Calculated properties

| crystal | space group | case | method | remark | result |
|---|---|---|---|---|---|
| C | Fd$\bar{3}$m, #227 | H interstitial at the 30° Shockley partial dislocation, Burgers vector 1/6⟨112⟩, line along ⟨110⟩, glide plane (111), core structure: glide set, with its core atoms paired along the line, one defect per 10.1 Å of line | HSE06 on r2SCAN geometries | not checked against measurements | thermodynamically stable defect charge state at the core, midgap Fermi level 0.00 e; most stable charge state in the bulk with the Fermi level at mid-gap 0.00 e; charge transition level ε(+1/0) at the dislocation core, relative to the bulk VBM 0.77 eV; charge transition level ε(0/-1) at the dislocation core, relative to the bulk VBM 3.18 eV; ε(+1/0) − E$_{VBM}$ in the bulk 1.55 eV; ε(0/-1) − E$_{VBM}$ in the bulk 3.97 eV |
| the reaction HfCp2* → Hf(cyclo[CCHCHCHCH])(Cp)* + H* on Si-terminated HfSi(210) (axes b < c < a) | - | - | optB88-vdW//rev-vdW-DF2 | the same calculation in rev-vdW-DF2 missed its lab check | forward barrier E$_{a}$,fwd, referenced to the adsorbed reactant 0.48 eV |
| HfN (100) surface, bare before adsorption, with 9.8 × 10¹⁴ F atoms/cm² adsorbed | - | reaction 1/2 F2(g) → F(surface), 0.81 nm² cell | r2SCAN+rVV10 | not checked against measurements; a rebuilt layer, which a real surface needn't reach; r2SCAN+rVV10's magnetism here may be an artefact | average ΔE of reaction over the coverage range from zero to the present coverage -5.28 eV; average ΔE of reaction over the coverage range from 7.4 per nm² to the present coverage -5.10 eV |
| ZnTe | F-43m | Sn on Zn's site, neutral, Sn relaxed off the site, like an interstitial beside a vacancy, 1e20 defects/cm³ | HSE06 (partly with r2SCAN force constants) + T-matrix and Boltzmann transport | the same calculation in r2SCAN missed its lab check | lattice thermal conductivity κ$_{L}$ at 300 K for a boundary mean free path of 20 nm 2.08 W m⁻¹ K⁻¹; lattice thermal conductivity κ$_{L}$ at 300 K for a boundary mean free path of 100 nm 3.61 W m⁻¹ K⁻¹; lattice thermal conductivity κ$_{L}$ at 300 K for a boundary mean free path of 1000 nm 5.99 W m⁻¹ K⁻¹ |
| splitting of surface-bound SiH$_{3}$N(CH$_{3}$)$_{2}$ into adsorbed SiH$_{2}$N(CH$_{3}$)$_{2}$ and one hydrogen adatom on the silicon-terminated (110) face of Mo$_{3}$Si precovered with 8.9 chlorine atoms per square nanometer | - | 1.35 nm² cell | rev-vdW-DF2 | the layer rearranges into a higher form than its reference, and a lower one may exist | transition-state Si–H bond length for the bond being broken 2.44 Å; ν$_{imag}$ of the transition state (magnitude, slab frozen) 516 cm^-1; net charge on the adsorbate at the saddle point (Bader partitioning) -0.23 e; ΔZPE‡ (forward) -0.04 eV |
| non-crystalline In–Ga–Zn oxide with [In]:[Ga]:[Zn] = 2:1:2 | - | Zn atom (bonded to 4 O; 3.29 Å from the defect) at two interstitial H from a split H2 (charge 0; as one H on metal and a hydroxyl; the metals nearest to either H are Zn at 1.6 Å, In at 2.7 Å, In at 2.8 Å, Zn at 2.8 Å and In at 3.1 Å) | r2SCAN meta-GGA | not checked against measurements; a learned potential made the glass; with the core hole its sign may differ | initial-state Zn 1s core-level shift (CLS) from the mean Zn binding energy in the defect-free film -0.02 eV; defect-induced initial-state shift in the Zn 1s binding energy of the same atom -0.09 eV |
| β-ZrF$_{4}$(100) with one ZrF$_{4}$ adunit | - | ligand transfer F* + TiCl4 → Cl* + TiFCl3, which hands Cl to the added Zr atom (originally bonded to 6 F; already with 1 Cl in place of as many F), 1.54 nm² cell | HSE06-D3(BJ)//r2SCAN+rVV10 | not checked against measurements | adsorption energy before reaction (negative if bound) -1.01 eV; ΔE$_{rxn}$ (separated reactants → separated products) 0.06 eV; reaction energy before product desorption, relative to the separated reactants -0.95 eV; E$_{des}$(product) 1.00 eV |
| ZrS$_{2}$-supported SnSSe layer (Se-Sn-S upward) in AbC BaC registry | - | sites lettered from the bottom, anions in capitals, strained to a common lattice | DFT-LDA | not checked against measurements | calculated energy gap 0.47 eV |
| the reaction N2H4* → NH2NH* + H* on Rh(111) precovered with 1.9 (EtCp) per nm² | - | 1.57 nm² cell | rev-vdW-DF2 | this method missed its lab check on clean surfaces' barriers; any barrier to entering the layer is left out | transition-state energy relative to the gas-phase reactant -0.30 eV |
| Pb$_{2}$ZrTiO$_{6}$ | R3m, #160 | $\mathrm{Ir_{Ti}}$ center | r2SCAN with HSE06 band edges | a further charge may be stable | highest stable charge state 5 e; lower limit of the stable charge states -5 e |
| hydrolytic cleavage of the zirconium–oxygen bond of the ZrO$_{2}$ model compound Zr(OH)$_{3}$-OZr(OH)$_{3}$ by H2O in an aqueous medium | - | 6 further explicit waters, in pure water, hydrolysis | LC-ωPBE-D3(BJ)/SMD//B3LYP-D4 | this method missed its lab check; the change with temperature is unreliable; the metal has fewer neighbors than in many solids, so may react far more easily than its film; the metal may hold too few waters; ωB97M-V's barriers on metals are below measured ones; forms with a further bridge, which can be much lower, were left out | log10 of the reaction rate per bond in 1/s from the Eyring equation for pure water at 80 °C 6.3; log10 of the reaction rate per bond in 1/s from the Eyring equation for pure water at 160 °C 7.4 |
| bare Mo(110) | - | C atom (bonded to 3 H and N; one of 8 alike) of intact adsorbed Zr(NMe2)4, coverage 0.89 per nm² | r2SCAN ΔSCF on r2SCAN+rVV10 geometries | not checked against measurements | core-level C 1s binding-energy shift (relative to C bonded to 3 H and N in gaseous Zr(NMe2)4, a mean over 8 such atoms, after adding the adsorbate-free surface's work function) -0.61 eV; initial-state part of the C 1s shift (relative to C bonded to 3 H and N in gaseous Zr(NMe2)4, a mean over 8 such atoms, after adding the adsorbate-free surface's work function) 1.88 eV; final-state (screening) part of the C 1s shift (relative to C bonded to 3 H and N in gaseous Zr(NMe2)4, a mean over 8 such atoms, after adding the adsorbate-free surface's work function) -2.49 eV |
| w-AlN | - | $\mathrm{Pd_{Al}}$ center, charge -2, spin 1/2, about Cs symmetry, nucleus: Al with 4 N at 1.82 to 1.92 Å, 3.09 Å from the atom with the most spin | PBEsol on HSE06 geometries | - | e²qQ/h of ²⁷Al -6.51 MHz; Voronoi spin population of the atom 0.005 electrons |
| O_i point defect near the interface of a-HfO$_{2}$ on a-Al$_{2}$O$_{3}$ | - | 0.3 Å into the amorphous Al2O3 from interface 2, bonded to 2 Al + 1 Hf at charge 0, bonded to 2 Al + 1 Hf at charge -2 | HSE06 hybrid DFT | one site in one model | total spin magnetic moment (q = -1) 1 μB; d$_{min}$ of the O atom (bond to Al, q = -1) 1.841 Å; IAO partial charge on O (charge state -1) -0.82 e; Hirshfeld spin on the main spin-bearing atom, O, q = -1 0.46 μB |
| pristine NiAl(110) | - | ordered monolayer of the phosphonic acid C11H25O4P (R-PO(OH)2 → RPO3H* + ½ H2, R = 11-hydroxyundecyl), 3.46 molecules per nm², 2 per cell | BEEF-vdW on rev-vdW-DF2 geometries | not checked against measurements | ΔE$_{rxn}$ per molecule (vs uncoated surface + gas, negative if favourable) -2.82 eV; work function of the bare surface 4.91 eV |
| excess Ga atom in non-crystalline HfO$_{2}$ | - | mean over cells' lowest sites | HSE06 on r2SCAN geometries | not checked against measurements; a learned potential made the glass | (+3/+1) thermodynamic transition level above the valence band edge 3.63 eV |